YScO2Te (P21/m)
functional: r2SCAN
√⟨u_a²⟩ of O at 298 K: 0.092 angstrom
rms displacement of O along the b axis at 298 K: 0.075 angstrom
rms thermal displacement of O atoms parallel to c at 298 K: 0.073 angstrom
√⟨u_a²⟩ of Te at 298 K: 0.087 angstrom
rms displacement of Te along the b axis at 298 K: 0.099 angstrom
rms thermal displacement of Te atoms parallel to c at 298 K: 0.091 angstrom

BiSe2 (C2/m)
functional: r²SCAN+rVV10
√⟨u_a²⟩ of Bi at 298 K: 0.116 angstrom
rms displacement of Bi along the b axis at 298 K: 0.128 angstrom
rms thermal displacement of Bi atoms parallel to c at 298 K: 0.129 angstrom
√⟨u_a²⟩ of Se at 298 K: 0.125 angstrom
rms displacement of Se along the b axis at 298 K: 0.111 angstrom
rms thermal displacement of Se atoms parallel to c at 298 K: 0.117 angstrom

Ba2MnB6O12 (R-3)
functional: r²SCAN+U
rms thermal displacement of Ba atoms parallel to c at 298 K: 0.106 angstrom
r.m.s. amplitude of thermal vibration of Ba transverse to the c-axis at T = 298 K: 0.089 angstrom
rms thermal displacement of Mn atoms parallel to c at 298 K: 0.098 angstrom
r.m.s. amplitude of thermal vibration of Mn transverse to the c-axis at T = 298 K: 0.087 angstrom
rms thermal displacement of B atoms parallel to c at 298 K: 0.112 angstrom
r.m.s. amplitude of thermal vibration of B transverse to the c-axis at T = 298 K: 0.082 angstrom

Mg4NF5 (C2/m)
functional: r2SCAN
√⟨u_a²⟩ of F at 298 K: 0.093 angstrom
rms displacement of F along the b axis at 298 K: 0.115 angstrom
rms thermal displacement of F atoms parallel to c at 298 K: 0.102 angstrom

Li2PdP2O7 (Imma)
functional: r2SCAN
√⟨u_a²⟩ of Li at 298 K: 0.136 angstrom
rms displacement of Li along the b axis at 298 K: 0.113 angstrom
rms thermal displacement of Li atoms parallel to c at 298 K: 0.160 angstrom
√⟨u_a²⟩ of Pd at 298 K: 0.106 angstrom
rms displacement of Pd along the b axis at 298 K: 0.080 angstrom
rms thermal displacement of Pd atoms parallel to c at 298 K: 0.112 angstrom

xenotime YPO4
functional: r2SCAN
rms thermal displacement of Y atoms parallel to c at 298 K: 0.053 angstrom
r.m.s. amplitude of thermal vibration of Y transverse to the c-axis at T = 298 K: 0.066 angstrom
rms thermal displacement of P atoms parallel to c at 298 K: 0.050 angstrom
r.m.s. amplitude of thermal vibration of P transverse to the c-axis at T = 298 K: 0.064 angstrom
rms thermal displacement of O atoms parallel to c at 298 K: 0.070 angstrom
r.m.s. amplitude of thermal vibration of O transverse to the c-axis at T = 298 K: 0.087 angstrom

AgZn2GaO4 (I-42m)
functional: r2SCAN
rms thermal displacement of O atoms parallel to c at 298 K: 0.101 angstrom
r.m.s. amplitude of thermal vibration of O transverse to the c-axis at T = 298 K: 0.093 angstrom

NaSr3BiO6 (R-3c)
functional: r2SCAN
rms thermal displacement of Na atoms parallel to c at 298 K: 0.080 angstrom
r.m.s. amplitude of thermal vibration of Na transverse to the c-axis at T = 298 K: 0.118 angstrom
rms thermal displacement of Sr atoms parallel to c at 298 K: 0.080 angstrom
r.m.s. amplitude of thermal vibration of Sr transverse to the c-axis at T = 298 K: 0.083 angstrom
rms thermal displacement of Bi atoms parallel to c at 298 K: 0.060 angstrom
r.m.s. amplitude of thermal vibration of Bi transverse to the c-axis at T = 298 K: 0.061 angstrom

Sc3GeN (P4/mbm)
functional: r2SCAN
rms thermal displacement of Sc atoms parallel to c at 298 K: 0.080 angstrom
r.m.s. amplitude of thermal vibration of Sc transverse to the c-axis at T = 298 K: 0.084 angstrom
rms thermal displacement of Ge atoms parallel to c at 298 K: 0.082 angstrom
r.m.s. amplitude of thermal vibration of Ge transverse to the c-axis at T = 298 K: 0.093 angstrom
rms thermal displacement of N atoms parallel to c at 298 K: 0.071 angstrom
r.m.s. amplitude of thermal vibration of N transverse to the c-axis at T = 298 K: 0.068 angstrom

Cs2Al2Sb2O7 (P-3m1)
functional: r2SCAN
rms thermal displacement of O atoms parallel to c at 298 K: 0.139 angstrom
r.m.s. amplitude of thermal vibration of O transverse to the c-axis at T = 298 K: 0.112 angstrom

Mg2Al4Si5O18 (Cccm)
functional: r2SCAN
√⟨u_a²⟩ of Mg at 298 K: 0.073 angstrom
rms displacement of Mg along the b axis at 298 K: 0.071 angstrom
rms thermal displacement of Mg atoms parallel to c at 298 K: 0.084 angstrom
√⟨u_a²⟩ of Al at 298 K: 0.068 angstrom
rms displacement of Al along the b axis at 298 K: 0.071 angstrom
rms thermal displacement of Al atoms parallel to c at 298 K: 0.070 angstrom

LiSr4Si4N8F (P4nc)
functional: r2SCAN
rms thermal displacement of N atoms parallel to c at 298 K: 0.078 angstrom
r.m.s. amplitude of thermal vibration of N transverse to the c-axis at T = 298 K: 0.075 angstrom
rms thermal displacement of F atoms parallel to c at 298 K: 0.102 angstrom
r.m.s. amplitude of thermal vibration of F transverse to the c-axis at T = 298 K: 0.093 angstrom

Rb2Co(H2P2O7)2·2H2O (P-1)
functional: r²SCAN+U
√⟨u_a²⟩ of H at 298 K: 0.183 angstrom
rms displacement of H along the b axis at 298 K: 0.177 angstrom
rms thermal displacement of H atoms parallel to c at 298 K: 0.168 angstrom
√⟨u_a²⟩ of P at 298 K: 0.106 angstrom
rms displacement of P along the b axis at 298 K: 0.120 angstrom
rms thermal displacement of P atoms parallel to c at 298 K: 0.107 angstrom

ZnVO3 (P-1)
functional: r²SCAN+U
√⟨u_a²⟩ of Zn at 298 K: 0.082 angstrom
rms displacement of Zn along the b axis at 298 K: 0.092 angstrom
rms thermal displacement of Zn atoms parallel to c at 298 K: 0.078 angstrom
√⟨u_a²⟩ of V at 298 K: 0.068 angstrom
rms displacement of V along the b axis at 298 K: 0.066 angstrom
rms thermal displacement of V atoms parallel to c at 298 K: 0.066 angstrom

CaPtIrO6 (P-31c)
functional: r2SCAN
rms thermal displacement of Ca atoms parallel to c at 298 K: 0.079 angstrom
r.m.s. amplitude of thermal vibration of Ca transverse to the c-axis at T = 298 K: 0.086 angstrom
rms thermal displacement of Pt atoms parallel to c at 298 K: 0.076 angstrom
r.m.s. amplitude of thermal vibration of Pt transverse to the c-axis at T = 298 K: 0.057 angstrom
rms thermal displacement of Ir atoms parallel to c at 298 K: 0.079 angstrom
r.m.s. amplitude of thermal vibration of Ir transverse to the c-axis at T = 298 K: 0.057 angstrom

RhAsP (P21/c)
functional: r2SCAN
√⟨u_a²⟩ of Rh at 298 K: 0.053 angstrom
rms displacement of Rh along the b axis at 298 K: 0.051 angstrom
rms thermal displacement of Rh atoms parallel to c at 298 K: 0.052 angstrom
√⟨u_a²⟩ of As at 298 K: 0.060 angstrom
rms displacement of As along the b axis at 298 K: 0.058 angstrom
rms thermal displacement of As atoms parallel to c at 298 K: 0.061 angstrom